bare TiN(100) surface versus an amorphous SiO2 surface with 4.1 OH per nm², initial uptake of bis(cyclopentadienyl)dihydridomolybdenum with no inhibitor, precursor at 10 Pa
functional: transition-state theory on optB88-vdW//r²SCAN+rVV10 (no better than guessing on published processes)
remark: r2SCAN+rVV10 missed its lab check on sticking probabilities; first steps on ideal surfaces, not a film's selectivity; one patch of a glass that a learned potential made; the limits are for a further step that takes 1 s or no time; the slab has a lower form; this approach missed its lab check on selectivity; uptake on SiO2 may be too high; uptake on TiN(100) may be too high
lower-bound estimate of the decadic logarithm of the uptake-rate ratio of TiN(100) to SiO2 at 150 °C: 0.0
lower-bound estimate of the decadic logarithm of the uptake-rate ratio of TiN(100) to SiO2 at 250 °C: 1.1
upper-bound log10 uptake-rate ratio TiN(100)/SiO2 at 150 °C: 2.9
upper-bound log10 uptake-rate ratio TiN(100)/SiO2 at 250 °C: 3.2